Calculations on Ru replacing Ga in CuAu-I GaAlAs$_2$ (ordered alloy) with r2SCAN with HSE06 band edges (remark: less sure for a partly filled d or f shell) yield a transition level ε(0/1+) measured from the VBM of 0.88 eV, a transition level ε(0/1+) measured down from the CBM of 0.97 eV, a transition level ε(1-/0) measured from the VBM of 1.32 eV and a transition level ε(1-/0) measured down from the CBM of 0.52 eV. With RPBE//rev-vdW-DF2, we obtain for CsCl-type RuSi [Pm$\bar{3}$m, No. 221] (remark: not checked against measurements) a Gibbs formation energy at 200 °C, harmonic phonons of -0.610 eV/atom, a Gibbs formation energy at 300 °C, harmonic phonons of -0.611 eV/atom and a Gibbs formation energy at 400 °C, harmonic phonons of -0.612 eV/atom. Calculations on the C-C pair (C$_{\mathrm{Si}}$–C$_{\mathrm{i}}$) in 4H-SiC (4H polytype, charge +2, on the Si site with 4 C at 1.88 to 1.89 Å, atom: Si with 4 C at 1.87 to 2.03 Å, 3.1 Å from the defect) with r2SCAN ΔSCF (remark: such values missed their lab check; the frozen core may make Si's shifts 10 to 20% too large) yield a ΔE$_B$(Si 2p) relative to the same site in the perfect lattice of 1.02 eV, a Si 2p core-level shift with respect to the site-averaged pristine bulk value of 1.00 eV, a Si 2p BE shift due to initial-state effects, relative to the same lattice site in the pristine bulk of 1.08 eV and a screening contribution to the Si 2p binding-energy shift with respect to the corresponding site in the pristine crystal of -0.06 eV. With PBEsol, we obtain for wurtzite GaN with Zn on 16.7% of the cation sites and Si on 16.7% of the cation sites ((0001) film at +2% biaxial strain, one quasi-random Ga32Zn8Si8N48 cell, single domain) (remark: not checked against measurements) a piezoelectric modulus e$_{33}$ of 0.99 C m⁻², a piezoelectric modulus e$_{31}$ of -0.20 C m⁻², a piezoelectric modulus e$_{15}$ of -0.18 C m⁻² and an effective e$_{31}$ of a clamped film of -0.46 C m⁻². Calculations on SrTiO$_3$ (perovskite, 8 f.u. cell, 3 Ca in place of Sr) (stress-free crystal modeled by one SQS with Pm symmetry, pseudocubic lattice constants a ≤ b ≤ c) with PBEsol (remark: not checked against measurements) yield a unit-cell edge length a of 3.850 Å, a length of lattice vector b of 3.869 Å, a unit-cell dimension c of 3.875 Å and a formula-unit volume of 57.72 Å3. Calculations on the gas-phase reaction GeMe3(CH2Ph) → GeMe3 + CH2Ph with PBE0-D3(BJ) yield a d$_{reactant}$(Ge-C), leaving ligand of 1.976 Å, a Wiberg-Mayer bond order to the leaving group (total) of 0.84, a relaxed force constant of the dissociating bond of 230 N/m, a Bader charge of the leaving ligand in the reactant of -0.41 e and a non-ZPE-corrected dissociation energy to fragments in their unrelaxed geometries of 341 kJ mol⁻¹. With BEEF-vdW on rescaled rev-vdW-DF2 geometries, we obtain for a single copper solute atom on a substitutional site 2.5 Å below the (111) surface of molybdenum (remark: the same calculation in rev-vdW-DF2 missed its lab check on pure metals; reference state: run without spin, though it may be magnetic) a segregation energy E$_{seg}$ with respect to the same type of site at a depth of 5.2 Å (negative if this site is favoured) of 0.00 eV. Calculations on Si replacing Ga in InGaZnO$_4$ [P2/m, No. 10] (Ga and Zn ordered in rows, charge +1, Cs symmetry, local vibrational mode: the highest of 4, mainly a stretch of O-Si) with r2SCAN (remark: its lab check passed, but had no case like this) yield a harmonic vibrational frequency of 897 cm^-1, an ω$_{harm}$ (defect ²⁸Si → ³⁰Si) of 884 cm^-1 and a harmonic vibrational frequency with ¹⁸O substituted for ¹⁶O at an O site 1.64 Å from the defect Si atom of 873 cm^-1. Calculations on the band of the Mo-N stretch of N bonded to Mo and Si (mixed with the twist of NH2 bonded to two Si; one mode per cell) at the reacting site before the step N-MoCl4* + NH3 → N-MoCl3(NH2)* + HCl (earlier: MoCl5 binds at N-H and loses Cl as HCl; one surface proton had also moved) on NH$_2$/NH-terminated β-Si$_3$N$_4$(0001) (6.0 NH$_2$ nm⁻², 6.0 NH nm⁻²) (cell area 1.5 nm²) with r2SCAN+rVV10 (remark: such values missed their lab check in r2SCAN+rVV10) yield a harmonic frequency of 1090 cm^-1. Calculations on an unsupported ($\bar{1}$11) nanosheet comprising 5 cationic layers of m-ZrO$_2$ (P21/c) (uncapped, biaxial strain: -3%) with r2SCAN+rVV10 (remark: not checked against measurements) yield a d_1,2 (cation layers numbered from the surface, mean of both surfaces) of 3.215 Å and a d_2,3 (cation layers numbered from the surface, mean of both surfaces) of 3.210 Å. Calculations on the reaction CH2OH* → CHOH* + H* on Ni/Si-terminated NiSi(010) (axes b < a < c) with RPBE//rev-vdW-DF2 yield a reaction barrier measured from the adsorbed reactant of 1.16 eV. With r2SCAN+rVV10, we obtain for Ni single atom + V_Se(top) in free-standing 1H-WSe$_2$ monolayer (at the highest point of the minimum-energy path through the sheet) (remark: the path crosses beside the opening) an energy penalty for distorting the sheet of 2.06 eV. Calculations on the decomposition of chemisorbed or physisorbed SiHN(CH$_3$)$_2$ to surface-bound SiN(CH$_3$)$_2$ and H on Co/Si-terminated CoSi(100) with optB88-vdW//rev-vdW-DF2 (remark: not checked against measurements) yield a reaction energy with each species adsorbed separately of 0.37 eV. With RPBE//rev-vdW-DF2, we obtain for the reaction RuCp2(g) + 10 NH3(g) → Ru(s) + 10 HCN(g) + 15 H2(g) (remark: this method missed its lab check, putting depositions too far uphill) a ΔE$_{rxn}$ (electronic) of 19.01 eV, a Gibbs reaction energy at 200 °C, all gases at 1 bar each of 6.41 eV, a Gibbs reaction energy at 300 °C, all gases at 1 bar each of 4.51 eV and a Gibbs reaction energy at 400 °C, all gases at 1 bar each of 2.56 eV. With HSE06, we obtain for P replacing O in cubic In$_2$O$_3$ (total spin moment of 1 μB in the +4 charge state and 0 μB in the +3 charge state) (remark: it has rearranged away from the named sites; one charge is never the lowest (negative U)) a mass-weighted displacement ΔQ between charge states +4 and +3 of 8.21 amu^½ Å and a largest shift in atomic position between the relaxed +4 and +3 charge states of 0.69 Å. With B3LYP-D4/C-PCM, we obtain for the first intermediate in the aqueous cleavage of the Si-O bond of Si(OSiH3)3-OH (a cluster model of SiO2) by HF with H3O⁺ (3 further explicit waters, etchant at 1 mol/L, its parts already together, associative path; at this point: adduct) a Si–O distance to the leaving group of 1.706 Å, a new-bond length d(Si–F) of 1.737 Å and a ∠(new ligand–central atom–leaving group) of 88 degrees. Calculations on WF6 adsorbed on amorphous Al2O3 with 7.2 OH per nm² (1.11 nm² cell) with transition-state theory on rev-vdW-DF2//r2SCAN+rVV10 (remark: not checked against measurements; includes a surface proton's move; one patch of a glass that a learned potential made; the slab has a lower form) yield an E$_a$(molecular desorption, 250 °C) in the Arrhenius rate law of 1.29 eV, a log10 of the first-order rate constant for molecular desorption in s⁻¹ at 150 °C of 3.3, a log10 of the first-order rate constant for molecular desorption in s⁻¹ at 250 °C of 6.2, a log10 of the first-order rate constant for molecular desorption in s⁻¹ at 350 °C of 8.2 and a log10 of the first-order rate constant for molecular desorption in s⁻¹ at 450 °C of 9.6. With rev-vdW-DF2, we obtain for Al(CH$_2$CHCH$_2$)(CH$_3$)$_2$ adsorbed on the Al/Co termination of CoAl(110) (remark: this method missed its lab check; a bond is so stretched that an adsorbate may be little more than its pieces; some starts fell apart, so it may be short-lived) an adsorption energy E$_{ads}$ (negative = bound) of -2.70 eV and a ΔE$_f$ (vs. Al(s), CH$_4$(g), H$_2$(g)) of 1.90 eV. Calculations on ZrNi2Si2 [I4/mmm] (r2SCAN structure) with HSE06 yield an average Fermi velocity of 7.44 ×10⁵ m/s. With r2SCAN+rVV10, we obtain for bis(ethylcyclopentadienyl)ruthenium adsorbed on a full inhibitor layer of acetic acid (bound by AcOH + OH* → C2H3O2* + H2O; 6.7 per nm²), less one molecule per cell, on amorphous HfO$_2$ surface bearing 6.7 OH groups per nm² (1.19 nm² supercell) (remark: one patch of a glass that a learned potential made) a closest-contact distance r$_{min}$ from adsorbate H to inhibitor H of 2.17 Å, a height of the precursor's Ru relative to the undisturbed layer's topmost non-H atom of 2.4 Å and a sum of the Bader net atomic charges over the adsorbed molecule of 0.01 e. With HSE06, we obtain for interstitial H near the interface of amorphous Al2O3 on amorphous InGaZn4O7 (1.1 Å into the amorphous Al2O3 from interface 1, bonded to 1 O at charge +1, bonded to 1 Ga + 1 Zn at charge -1) (remark: one site in one model; its depth differs with its charge) a net magnetic moment (spin only) in charge state -1 of 0.00 μ_B, a d$_{min}$ of the H atom (bond to Zn, q = -1) of 1.607 Å and an IAO charge of the H atom, charge state -1 of -0.45 e. Calculations on an isolated system of one neutral iodine atom and one neutral iridium atom (lowest electronic state found, unrestricted calculation) with scalar-relativistic r2SCAN yield a ⟨S²⟩(R = 1.5 Å) of 2.01, a ⟨S²⟩(R = 1.6 Å) of 2.02, a ⟨S²⟩(R = 1.8 Å) of 2.02, a ⟨S²⟩(R = 2 Å) of 2.02 and a ⟨S²⟩(R = 2.2 Å) of 2.02. With r2SCAN+rVV10//rev-vdW-DF2, we obtain for the reaction iPr-amd* + HI* → HiPr-amd* + I* on Cu(111) (HiPr-amd: N,N'-diisopropylacetamidine, iPr-amd: N,N'-diisopropylacetamidinate) (remark: not checked against measurements) a reaction energy with each species adsorbed separately of -1.89 eV. Calculations on gaseous SiMe3(NH2) (name: aminotrimethylsilane) with ωB97X-D3(BJ) yield a Si–C distance (center to ligand) of 1.869 Å, a d(Si–N) of 1.734 Å, a minimum bond angle θ(C–Si–C) of 109 degrees, a largest carbon–silicon–carbon bond angle of 112 degrees, a narrowest C–Si–N angle of 107 degrees and a maximum C-Si-N angle of 114 degrees.